Computed values

According to PBEsol+DMFT, Cr3VCN [Imm2, no. 44] has a calculated energy band gap of 0.00 eV.
At the HSE06 level, NaZrRhSn [F-43m, no. 216] shows a calculated energy band gap of 1.48 eV.
According to OFR2, CaCu2 [Imma] has a calculated energy band gap of 0.00 eV.
According to HSE06, NaCaBi [F-43m, no. 216] has a calculated energy band gap of 1.54 eV.
At the vdW-DF-C09 level, LaLuScAg3 [I4/mmm, no. 139] shows a calculated energy band gap of 0.00 eV.
At the GGA-PBEsol level, Ce2Fe3CoP4 [C222, no. 21] shows a calculated energy band gap of 0.00 eV.
According to DSH, Ga2AlBP4 [P3m1, no. 156] (+1.5% biaxial strain in the (10-10) plane) has a calculated energy band gap of 1.39 eV.
At the GGA-PBEsol level, Ti2Si [P63/mmc] shows a calculated energy band gap of 0.00 eV.
According to HSEsol, BaPbCu4O6 [C2/m, no. 12] has a calculated energy band gap of 0.00 eV.
At the WC level, ordered Ge0.5Si0.5C [P-4m2, no. 115] (at 8 GPa) shows a calculated energy band gap of 1.39 eV.
According to HISS, ZnGa2O4 [Cmcm] (on the lattice of ZnAl2O4) has a calculated energy band gap of 5.95 eV.
According to HSE03, BaMgS2 [Cmcm, no. 63] has a calculated energy band gap of 3.04 eV.
At the HSE06 level, MgZrRuRh [F-43m, no. 216] shows a calculated energy band gap of 0.00 eV.
At the HSE06 level, Li2AgAs [P63/mmc, no. 194] shows a calculated energy band gap of 0.00 eV.
According to vdW-DF3-opt1, InGeSbTe3 [P3m1] (on the lattice of InGeGaTe3) has a calculated energy band gap of 0.00 eV.
According to HSE06, Mg2Zn3CdS2Se4 [P1, no. 1] (-4.5% biaxial strain in the (100) plane) has a calculated energy band gap of 2.72 eV.
At the RS-DDH level, ordered Cd0.75Zn0.25Te [Cm, no. 8] shows a calculated energy band gap of 1.59 eV.
At the MS2 level, La2Rh [R-3m, no. 166] (-0.8% biaxial strain in the (0001) plane) shows a calculated energy band gap of 0.00 eV.
According to HSE06, Ru5IrNi3 [P31m, no. 157] has a calculated energy band gap of 0.00 eV.
According to TPSS, KBeP [P63/mmc, no. 194] has a calculated energy band gap of 1.21 eV.
According to HSE06, Sr2Cr3As2O2 [I-4m2] (-3% biaxial strain in the (001) plane) has a calculated energy band gap of 0.00 eV.
According to M06-SX, Al3NAs2 [I-4m2] (-0.75% uniaxial strain along [110]) has a calculated energy band gap of 1.12 eV.
According to HSE06, K4H2ClBr [P2/m, no. 10] has a calculated energy band gap of 4.63 eV.
According to r²SCAN+D3(BJ), alpha-KrF2 (at 6 GPa) has a calculated energy band gap of 3.22 eV.